Computed values

At the DD-RSH-CAM level, an interstitial magnesium atom (Mg_i) in polar orthorhombic zirconium oxide shows a shortest Mg–O bond length, q = +2 of 1.91 Å and a shortest Mg–O bond length, q = 0 of 1.92 Å. At the r²SCAN level, an interstitial magnesium atom (Mg_i) in ferroelectric lithium metaniobate (remark: the guest may have taken a host atom's site) shows a shortest Mg–O bond length, q = +2 of 2.01 Å. According to DD-RSH-CAM, a substitutional magnesium impurity at the indium site (Mg_In) in bixbyite indium sesquioxide (24d Wyckoff site with 6 oxygen neighbors, average site–O distance 2.19 Å) (remark: this charge state isn't settled) has a shortest Mg–O bond length, q = +3 of 1.96 Å, an off-centre displacement of the Mg atom at charge +3 of 0.47 Å, a shortest Mg–O bond length, q = +2 of 2.05 Å, an off-centre displacement of the Mg atom at charge +2 of 0.22 Å, a shortest Mg–O bond length, q = +1 of 2.07 Å and an off-centre displacement of the Mg atom at charge +1 of 0.22 Å. According to r²SCAN, an interstitial magnesium atom (Mg_i) in LiNbO3-type lithium metatantalate (remark: the guest may have taken a host atom's site) has a shortest Mg–O bond length, q = +2 of 2.01 Å. According to r²SCAN, an interstitial magnesium atom (Mg_i) in hexagonal lanthanum(III) oxide (remark: this charge state isn't settled) has a shortest Mg–O bond length, q = +2 of 2.21 Å and a shortest Mg–O bond length, q = 0 of 1.97 Å. At the DD-RSH-CAM level, an interstitial magnesium atom (Mg_i) in rutile germanium oxide in P4_2/mnm, tetragonal shows a shortest Mg–O bond length, q = +2 of 1.82 Å. At the DD-RSH-CAM level, Mg on Al's site in α-Al2O3 in R-3c shows a shortest Mg–O bond length, q = -1 of 1.95 Å and an off-centre displacement of the Mg atom at charge -1 of 0.07 Å. At the r²SCAN level, a substitutional magnesium impurity at the gallium site (Mg_Ga) in IGZO (ZnInGaO4) in R3m, rhombohedral shows a shortest Mg–O bond length, q = 0 of 1.96 Å, an off-centre displacement of the Mg atom at charge 0 of 0.03 Å, a shortest Mg–O bond length, q = -1 of 1.97 Å and an off-centre displacement of the Mg atom at charge -1 of 0.01 Å. According to HSE06, Mg on Hf's site in HfZrO4 in Cmmm has a shortest Mg–O bond length, q = +2 of 1.86 Å, an off-centre displacement of the Mg atom at charge +2 of 0.51 Å, a shortest Mg–O bond length, q = +1 of 1.92 Å, an off-centre displacement of the Mg atom at charge +1 of 0.40 Å, a shortest Mg–O bond length, q = -2 of 2.11 Å and an off-centre displacement of the Mg atom at charge -2 of 0.02 Å. At the r²SCAN level, a substitutional magnesium impurity at the dysprosium site (Mg_Dy) in cubic dysprosium(III) oxide (at the 8a Wyckoff position with 6 O nearest neighbours, average distance 2.28 Å) shows a shortest Mg–O bond length, q = +1 of 2.03 Å, an off-centre displacement of the Mg atom at charge +1 of 0.34 Å, a shortest Mg–O bond length, q = 0 of 2.13 Å and an off-centre displacement of the Mg atom at charge 0 of 0.14 Å. According to HSE06, an interstitial magnesium atom (Mg_i) in wurtzite zinc monoxide has a shortest Mg–O bond length, q = +2 of 1.93 Å. At the DD-RSH-CAM level, a substitutional magnesium impurity at the tin site (Mg_Sn) in rutile tin(IV) oxide in P4_2/mnm, tetragonal (remark: this charge state isn't settled) shows a shortest Mg–O bond length, q = -2 of 2.11 Å and an off-centre displacement of the Mg atom at charge -2 of 0.00 Å. At the r²SCAN level, interstitial Mg in B-Nb2O5 in C2/c shows a shortest Mg–O bond length, q = +2 of 1.94 Å and a shortest Mg–O bond length, q = +1 of 1.93 Å.